Computed values

Task: estimate the LAK with a full core hole on r2SCAN geometries result for an O atom (neighbours Zn at 1.94 Å (which has 4 O), In at 2.09 Å (5 O), In at 2.10 Å (5 O)) in a-In–Ga–Zn–O with cation ratio In:Ga:Zn = 3:2:1 (defect-free quenched configuration #2, spectral broadening 1 eV, measured ZnO peak used as the energy calibration standard) (remark: such values missed their lab check; a learned potential made the glass).
Answer: O K-edge absorption threshold (taken at a cross-section of 0.25 Mb) 531.31 eV, center of gravity of the O K-edge absorption from 528 to 548 eV 538.15 eV, X-ray absorption peak energy E_p (O K edge, 1st of 3 peaks) 533.2 eV, O K-edge absorption peak energy (2nd of 3 peaks) 538.0 eV and oxygen K-edge NEXAFS peak position (3rd peak out of 3) 544.6 eV

Task: estimate the PBEsol on rescaled r2SCAN geometries result for a free-standing (111) nanofilm (thickness 0.49 nm) of ScAl in Pm-3m, #221 (5 atomic layers, Al-terminated on both sides, T = 300 K, transport along [1-21]) (remark: not checked against measurements; partly reconstructed from the ideal cut; functionals differ widely on its moments).
Answer: ballistic conductance per unit width 3.48 G₀/nm, ballistic conductance per unit cross-sectional area 0.558 ×10¹⁵ S/m², ratio of ballistic conductance per cross-sectional area to that of the bulk 1.48 and (σ/τ)/(σ/τ)_bulk at equal constant τ 0.982

Task: estimate the rev-vdW-DF2 result for a bilayer of HfSSe (Se-Hf-S from the bottom) on HfSSe (S-Hf-Se from the bottom) in AbC AcB stacking (stacking notation starts at the bottom, capitals mark anions) (remark: not checked against measurements; sensitive to the choice of valence shells).
Answer: vertical separation between the closest atomic planes of neighboring layers 3.116 Å

Q: What does r2SCAN+rVV10 give for the reaction Sc(HCOO)2* + F* → Sc vacancy + ScF(HCOO)2(g) at a top Sc atom (originally bonded to 6 F) on ScF3(100) at its sixfold site (1.62 nm² cell) (remark: not checked against measurements; includes a rearrangement of the surface; the vacancy's form may be peculiar to r2SCAN+rVV10)?
A: The E_des of the etch product is 5.02 eV.

Q: What does one-shot HSE06 on r2SCAN+rVV10 orbitals and geometries give for a free-standing (101) film of 6 cation layers cut from anatase (I41/amd) TiO2 (2×1 cell, bare, doped with 1 Sr for Ti and 1 O vacancy per 39 Å² cell, dopants in the second cation layer) (remark: not checked against measurements; the k-mesh can miss a band edge)?
A: The depth of the valence band maximum below the vacuum level of the face near the dopants is 8.68 eV and the ionisation energy of the far face is 8.40 eV.

Task: estimate the PBEsol result for the band of the O-H stretch of hydrogen-bonded OH bonded to Al and Hf (one mode per cell) at the reacting site after the step O-H* + HfCl4 → O-HfCl3* + HCl on AlN(10-10) with 1 ML OH atop surface Al and 1 ML H atop surface N (one per site) (cell area 0.9 nm²) (remark: not checked against measurements; the product may have lower forms).
Answer: out-of-plane IR intensity per cell 2.2 km/mol

Q: What does ωB97M-V//ωB97X-D3(BJ) give for the gas-phase reaction WOFI3 + HI → WOI4 + HF?
A: The Eckart tunnelling factor κ at 100 °C for the highest TS is 1.4, the Eckart tunnelling factor κ at 200 °C for the highest TS is 1.2, the Eckart tunnelling factor κ at 300 °C for the highest TS is 1.2 and the Eckart tunnelling factor κ at 400 °C for the highest TS is 1.1.

Q: What does r2SCAN give for substitutional N on the O site adjacent to interstitial H in cuprite (dicopper oxide) (charge 0, Cs symmetry, local vibrational mode: the 5th highest of 5, in a phonon gap) (remark: its lab check passed, but had no case like this; the structure may be metastable in r2SCAN)?
A: The change in harmonic wavenumber upon deuteration at the defect's H site is -25.3 1/cm, the ν(H)/ν(D) (harmonic, H → D at the defect) is 1.054 and the isotopic shift in harmonic frequency on replacing the defect's ¹⁴N with ¹⁵N is -11.1 1/cm.

Task: estimate the rev-vdW-DF2 result for the band of the bend of OH bonded to three La (the highest in wavenumber of 4 such; one mode per cell) at the reacting site before the step O-H* + HfCl4 → O-HfCl3* + HCl on hydroxyl-covered (0001) facet of hexagonal-phase La2O3 (10.0 OH/nm²) (cell area 1.2 nm²) (remark: not checked against measurements; one of several forms of this termination).
Answer: out-of-plane IR intensity per cell 1.9 km/mol

Q: What does G0W0@ωB97X-D3(BJ)//ωB97X-D3(BJ) give for gaseous Hf(EtCp)(NMe2)2 (name: bis(dimethylamido)(ethylcyclopentadienyl)hafnium) (remark: not checked against measurements)?
A: The ionisation energy of occupied level 25, counted from the highest, degenerate levels grouped is 26.9 eV, the ionisation energy of occupied level 26, counted from the highest, degenerate levels grouped is 38.8 eV and the ionisation energy of occupied level 27, counted from the highest, degenerate levels grouped is 39.2 eV.

Task: estimate the RPBE at r2SCAN's lattice result for B at a substitutional site adjacent to Si at a substitutional site in carbon (C) in Fd-3m, #227 (charge +1, C3v symmetry, atom: the defect's B, with 3 C and 1 Si as neighbours).
Answer: Einstein wavenumber ν̃_E in the stiffest direction with the remaining atoms held fixed 1025 1/cm

Task: estimate the r2SCAN molecular dynamics result for the recoil ejection of OH from the surface of amorphous HfO2 with 6.7 OH per nm² (kick along the outward normal to the group OH as a whole, which has 2 O-Hf bonds to the surface and whose O lies 1.41 Å below the highest atom, 1.19 nm² cell at 0 K, one trajectory after a recoil of 8.147 eV) (remark: a learned potential made the glass).
Answer: potential energy gained by the system at time 59.66 fs 6.17 eV, potential energy gained by the system at time 71.66 fs 6.14 eV and potential energy gained by the system at time 83.66 fs 6.23 eV

Q: What does CCSD(T)//ωB97X-D3(BJ) give for the loss of Cl⁻ from TiCl3(NSi2H6) on gas-phase electron attachment to leave neutral TiCl2(NSi2H6) (remark: not checked against measurements; some of this molecule's thresholds have a large triples correction)?
A: The minimum energy thermochemically required for the reaction at 0 K is 0.68 eV.

Task: estimate the r2SCAN result for AlN:Te (P6₃mc) with [Te] = 6.7×10²⁰ cm⁻³ (1.39% of N sites) (neutral dopant superlattice, lattice fixed at the undoped r2SCAN value, C_s site, without SOC) (remark: not checked against measurements).
Answer: ΔE_CBM (doped minus undoped, host cores aligned) 0.004 eV, spectral weight P_Km(k) of the conduction band edge state 79 %, Te share of the CB edge 0.4 % and conduction band edge spin splitting (minority minus majority) -0.170 eV

Task: estimate the HSE06 result for carbon in place of oxygen plus added hydrogen close to where amorphous Al2O3 meets the (001) surface of bixbyite-phase In2O3 (located in bixbyite-type In2O3 at a distance of 2.5 Å from interface 1) (remark: one site in one model; shallow levels aren't counted; the passivant doesn't stay bonded at the defect; includes a wider rearrangement of the stack; its depth differs with its charge).
Answer: ground-state defect charge q for ε_F at the valence-band maximum of In2O3 (bixbyite) 7 e and q_stable (E_F = E_CBM of bixbyite In2O3) 3 e

Q: What does HSE06 on r2SCAN geometries give for a Ga atom (neighbours O at 1.81, 1.86, 1.87 and 1.92 Å; nearest metal Ga at 3.04 Å; 4.73 Å from the defect) at an O vacancy holding one H (charge 0; as H on metal; the missing O was bonded to 1 Ga and 3 Zn; nearest metals Zn at 1.8 Å, Zn at 1.9 Å, Ga at 1.9 Å, Ga at 2.9 Å and Zn at 3.0 Å) in gallium zinc oxide (amorphous, 1 Ga per 1 Zn) (remark: a learned potential made the glass; it may ionize in a larger cell; this form is never the stable one in HSE06)?
A: The s-channel spin population in the atom's projector augmented-wave sphere is 0.006 electrons, the p-orbital spin population in the atom's PAW sphere is 0.002 electrons and the spin-up minus spin-down d occupation in the atom's PAW sphere is 0.001 electrons.

Q: What does rev-vdW-DF2 give for the band of the antisymmetric C-H stretch of CH2 bonded to C and Mo (mixed with the antisymmetric C-H stretch of CH3 bonded to C; one mode per cell) at the reacting site after the step O-MoCl4* + AlEt3 → O-MoEtCl3* + AlEt2Cl (earlier: MoCl5 binds at O-H and loses Cl as HCl) on α-cristobalite SiO2(101) with 4.9 single silanols per nm² (1.6 nm² cell) (remark: not checked against measurements; the product may have lower forms)?
A: The out-of-plane IR intensity per cell is 0.0 km/mol.

Task: estimate the LAK on r2SCAN geometries result for a Ga atom (neighbours O at 1.86, 1.96, 1.98 and 2.14 Å; H at 1.62 Å; nearest metal Ga at 3.07 Å; 1.62 Å from the defect) at interstitial H (charge -1; as H on metal; nearest metals Ga at 1.6 Å, Ga at 1.9 Å, Ga at 2.9 Å, Ga at 3.0 Å and Ga at 3.4 Å) in Ga2O3 in the amorphous state (remark: such values missed their lab check; a learned potential made the glass; usually not the lowest form at this charge; includes a lasting rearrangement of the glass).
Answer: C_Q(⁷¹Ga) -31.5 MHz and η (EFG) 0.78

Task: estimate the PBE0-D3(BJ)/SMD//B3LYP-D4 result for the AlCl2(H2O)-NHAl(OH)2(H2O) + H2O2(aq) Al-N bond-cleavage step without O-O scission, on a cluster model of AlN (plus 3 explicit H2O, etchant conc. 1 M, route beginning with attachment of the incoming group to the metal) (remark: this method missed its lab check; includes the metal's uptake of water; the metal may hold too few waters; forms with a further bridge, which can be much lower, were left out).
Answer: reactant-complex free energy at 25 °C, referenced to the free reactants -16.4 kJ mol⁻¹, Gibbs energy of activation for TS1 measured from the separated reactants (Al-O formation and H transfer, 25 °C) 26.1 kJ mol⁻¹, ΔG of the intermediate vs. separated reactants (bond intact, new ligand other than H2O on the metal, 25 °C) 9.9 kJ mol⁻¹, G_rel(TS2) at 25 °C (Al–N bond rupture, isolated reactants = 0) 65.0 kJ mol⁻¹ and ΔG of the product complex vs. separated reactants (25 °C) -42.7 kJ mol⁻¹

Q: What does RPBE on rescaled r2SCAN geometries give for an extra Ar atom in amorphous Ti37Al27C36 (in one cell, at the most stable site, with nearby atoms Al 2.62, Ti 2.66, Ti 2.72, Ti 2.80, C 2.81, C 2.97, C 2.97 Å away, without zero-point energy) (remark: not checked against measurements; a site's energy may be too low, if the glass itself settled; a most stable site has a host atom moved to another place, and a lower one may have been missed; a learned potential made the glass)?
A: The lowest solution energy per atom vs. Ar gas is 3.75 eV.

Q: What does r2SCAN+rVV10 give for a polar Pca2_1 Hf0.5Zr0.5O2(001) slab between the (110) faces of two tungsten electrodes shorted together (8 cation planes thick, ordered alloy, bcc W strained to fit the film, abrupt single-domain model, polarization counted from cubic fluorite, with V in place of all the outermost cations and 1/2 O added for each outermost cation at its top interface, polarized away from the top interface, planes counted from the interface that the polarization points away from) (remark: not checked against measurements)?
A: The mean Bader charge per cation in cation plane 1 is 1.88 e, the mean Bader charge per cation in cation plane 2 is 2.67 e, the mean Bader charge per cation in cation plane 3 is 2.67 e, the mean Bader charge per cation in cation plane 4 is 2.67 e, the mean Bader charge per cation in cation plane 5 is 2.67 e and the mean Bader charge per cation in cation plane 6 is 2.67 e.

Q: What does HSE06 give for substitutional Pt on the Al site in alpha-aluminium oxide (charge 0, spin 1/2, about C1 symmetry, nucleus: Pt with 6 O at 2.00 to 2.19 Å, part of the defect and with the most spin) (remark: transition-metal guests' couplings missed their lab check; much of the isotropic part may be the PAW potential's error; the orbital term is left out, and may be large)?
A: The smallest-magnitude principal ¹⁹⁵Pt HFCC is -81.7 MHz, the principal component of A(¹⁹⁵Pt) with the middle absolute value is -876 MHz, the largest-magnitude principal value of the ¹⁹⁵Pt hyperfine tensor is -895 MHz and the core-polarisation contribution to the ¹⁹⁵Pt Fermi-contact hyperfine constant is -1315 MHz.

Q: What does ωB97M-V//ωB97X-D3(BJ) give for the gas-phase silylation SiF4 + Si2Cl6 → SiCl3SiF3 + SiCl3F?
A: The Eckart tunnelling factor κ at 100 °C for the highest TS is 1, the Eckart tunnelling factor κ at 200 °C for the highest TS is 1, the Eckart tunnelling factor κ at 300 °C for the highest TS is 1 and the Eckart tunnelling factor κ at 400 °C for the highest TS is 1.

Task: estimate the HSE06 on r2SCAN+rVV10 geometries result for a 4-layer stack of GaS in AbbA CaaC AccA CbbC stacking (stacking notation starts at the bottom, capitals mark anions) (remark: not checked against measurements).
Answer: calculated band gap 2.55 eV